PdNb2S4Se2 (space group C2/m), -0.5% uniaxial strain along [010]; rVV10 (remark: without LO-TO splitting); ω_max(Γ) 358 cm-1
CaHN (space group I4mm); DFT (PBEsol) (remark: without LO-TO splitting); ω_max(Γ) 3278 cm-1
PdNb5 (space group Cmmm), (010) plane strained biaxially by -1%; PET-OMat-S (machine-learned potential) (remark: without LO-TO splitting); ω_max(Γ) 230 cm-1
TlIO3 (thallium(I) iodate) (space group R3m); DFT (PBEsol) (remark: without LO-TO splitting); ω_max(Γ) 691 cm-1
chalcopyrite AgTlSe2 (space group I-42d), -2.25% biaxial strain in the (100) plane; BEEF-vdW (remark: without LO-TO splitting); ω_max(Γ) 160 cm-1
B2 CoGa (space group Pm-3m), +2% biaxial strain in the (111) plane; HSE06 hybrid DFT (remark: without LO-TO splitting); ω_max(Γ) 254 cm-1
SrN3F (space group P21/m); r2SCAN+D3(BJ) (remark: without LO-TO splitting); ω_max(Γ) 2189 cm-1
CuCd2GaSe4 (space group I-4), -3.6% biaxial strain in the (110) plane, other dimensions held; SevenNet-l3i5 (machine-learned potential) (remark: without LO-TO splitting); ω_max(Γ) 248 cm-1
Ir2Nb3Zr3 (space group Pmm2); SevenNet-0 (machine-learned potential) (remark: without LO-TO splitting); ω_max(Γ) 229 cm-1
PbSn3Si2 (space group Imm2), constrained to the Sn3GeSi2 lattice; DFT (PBEsol) (remark: without LO-TO splitting); ω_max(Γ) 358 cm-1
Ga2Al2PSb3 (space group Cm); DFT (PBEsol) (remark: without LO-TO splitting); ω_max(Γ) 359 cm-1
AlAuFeTa (space group F-43m); r2SCAN meta-GGA (remark: not the ground state; without LO-TO splitting); ω_max(Γ) 249 cm-1